First-principles data

- amorphous ZrO2, reaction Zr-O + H2S → Zr-SH + H-O of one molecule with one Zr-O bond, at one 1.96 Å bond picked for a low product, with the attacked Zr bonded to 6 O, and the leaving O to 2 Zr at an angle of 146° to the bond: r2SCAN+rVV10 (remark: this method missed its lab check on reaction energies; a learned potential made the glass; other bonds change too; the search is unsure in glasses with a metal) free energy change of the reaction at 25 °C with every gaseous species at 1 bar 0.93 eV, free energy change of the reaction at 400 °C with every gaseous species at 1 bar 1.61 eV, free energy change of the reaction at 900 °C with every gaseous species at 1 bar 2.48 eV
- Si0.5Ge0.5(100)-(2×1):H (one H per dimer atom), etch step (*Ge)2(*SiH)Ge• + CH3F(g) → (*Ge)2(*SiH)GeF + CH3(g) (the dangling bond taking F from CH3F), simulation box with 1.22 nm² in-plane area: transition-state theory on HSE06-D3(BJ)//r2SCAN+rVV10 with a CCSD(T) cluster correction (remark: this method missed its lab check on barriers; one random arrangement of the alloy; semilocal DFT tends to lower or remove radicals' barriers) log10 of the forward rate per vacant site (s⁻¹) from the gas at a reactant partial pressure of 1 Torr and 25 °C -16.9, log10 of the forward rate per vacant site (s⁻¹) from the gas at a reactant partial pressure of 1 Torr and 250 °C -7.8, log10 of the forward rate per vacant site (s⁻¹) from the gas at a reactant partial pressure of 1 Torr and 600 °C -2.7, log10 of the elementary-step rate constant in s⁻¹ from the adsorbed state at T = 25 °C -10.3, log10 of the elementary-step rate constant in s⁻¹ from the adsorbed state at T = 250 °C -0.3
- product complex (PC) of the gas-phase protolysis reaction Sb(N(CH3)2)3 + HI → Sb(N(CH3)2)2I + HN(CH3)2, S = 0: PBE0-D3(BJ)//ωB97X-D3(BJ) (remark: not checked against measurements) H_rel (298 K, separated reactants as zero) -138.6 kJ mol⁻¹
- homogeneous gas-phase protolytic reaction between W(OH)F5 and H2O producing W(OH)2F4 and HF: ωB97M-V//ωB97X-D3(BJ) Eckart tunneling correction factor for the highest transition state at 100 °C 1.1, Eckart tunneling correction factor for the highest transition state at 200 °C 1.1, Eckart tunneling correction factor for the highest transition state at 300 °C 1, Eckart tunneling correction factor for the highest transition state at 400 °C 1
- SiO2/Si3N4 stack, N vacancy (charge 0; spin moment 1 μB; 6.2 Å into the amorphous Si3N4 from the interface; nearest its centre are N at 1.0 Å, Si at 1.9 Å and Si at 2.1 Å) in a stack: PBEsol on HSE06 geometries (remark: atoms' shifts narrowly missed their lab check; one small model of the interface) defect-induced Si 2p core-level binding-energy shift without final-state effects, for an individual atom 2.9 Å from the defect centre -0.02 eV, defect-induced N 1s core-level binding-energy shift without final-state effects, for an individual atom 3.0 Å from the defect centre 0.17 eV, defect-induced N 1s core-level binding-energy shift without final-state effects, for an individual atom 3.1 Å from the defect centre 0.10 eV, initial-state N 1s BE shift due to the defect for the atom with the lower of 2 distinct values 3.2 Å from its center -0.40 eV, initial-state N 1s BE shift due to the defect for the atom with the higher of 2 distinct values 3.2 Å from its center -0.30 eV, initial-state N 1s BE shift due to the defect for the atom with the lower of 2 distinct values 3.3 Å from its center -0.13 eV
- TaN [P-6m2], Li migration by the interstitial mechanism: r2SCAN local magnetic moment on Li in the most stable configuration 0 μ_B, defect relaxation volume in the ground state 5.7 Å3, nearest lithium-nitrogen separation in the lowest-energy state 1.74 Å
- Ti2AlC [P63/mmc], Cl hopping between interstitial positions, fastest direction, in the (001) plane, at 1 bar Cl2, assuming a dilute solution and no compound formation: r2SCAN + harmonic transition-state theory (remark: not checked against measurements; one saddle of the network is mostly a move of host atoms, with an assumed prefactor; a lower path may have been missed) base-10 logarithm of the permeability in atoms per meter per second at 100 °C -7.5, base-10 logarithm of the permeability in atoms per meter per second at 400 °C 3.9, base-10 logarithm of the permeability in atoms per meter per second at 800 °C 9.2
- hafnon (hafnium silicate), S–vacancy complex (S_O–V_O), minimum-energy geometry along the jump path: HSE06 (remark: not checked against measurements) relaxation volume in charge state 0 7.0 Å3